DFT results

Q: What does r²SCAN give for Y3InN4 (R-3m)?
A: The volume is 14 Å³/atom.

Q: What does r²SCAN give for K4Al3Si3O12(110) surface (P-43n)?
A: The work function is 2.1 eV.

Q: What does r²SCAN give for Fe3Al4Ge (P4/nmm)?
A: The bulk modulus is 122 GPa.

Task: estimate the r²SCAN result for hollandite-type KRu4O8.
Answer: largest atomic moment 0.80 μB, magnetisation 0.00 T, size of the spin polarisation at Fermi level 0.00 % and lead of parallel spins over the best other order -65 meV per magnetic atom

Q: What does PBEsol+DMFT at 600 K with a fixed double counting, paramagnetic give for Mn2Be (I4/mcm) (double counting: fixed, bands: pbesol, kelvin: 600)?
A: The paramagnet's gap by DMFT is 0.0 eV, the mass enhancement by DMFT is 1.56, the electronic heat capacity coefficient γ by DMFT, per formula unit is 10.6 mJ/(mol K²), the paramagnet's largest lasting local moment along one axis by DMFT is 0.44 μB and the largest instantaneous local moment along one axis by DMFT is 2.04 μB.

Q: What does r²SCAN+rVV10 give for RhInSb2 (Cmce)?
A: The energy of formation is -0.3 eV/atom.

Q: What does r²SCAN give for TiPtCu2 (I-4m2)?
A: The energy of formation is -0.5 eV/atom.

Task: estimate the r²SCAN+U result for O1-nickel dioxide (P-3m1).
Answer: volume 10 Å³/atom

Task: estimate the r²SCAN result for Hf4CrC5 (I4/m).
Answer: shear modulus 165 GPa and Young's modulus 399 GPa

Task: estimate the r²SCAN result for SrPrTc2O5N (C2).
Answer: density 6.95 g/cm³

Task: estimate the r²SCAN result for Mg2TaN3(010) surface (Fddd).
Answer: surface energy 1.2 J/m2

Task: estimate the r²SCAN result for CrTa17N9 (P1).
Answer: volume 13 Å³/atom

Task: estimate the HSE result for MgFeVO4 (Imma).
Answer: net moment 0.4 μB/atom

Q: What does r²SCAN give for Ge2NbO6 (P-1)?
A: The energy of formation is -2.1 eV/atom.

Task: estimate the r²SCAN result for zircon-type ZrSiO4.
Answer: electronic permittivity by r2SCAN 3.88
When ZrSiO4 (I41/amd) is measured, the electronic permittivity is 3.84 (zircon, at optical frequencies, approximate).

Task: estimate the r²SCAN+rVV10 result for Cu2Sn3SiN4 (P-1).
Answer: energy of formation -0.2 eV/atom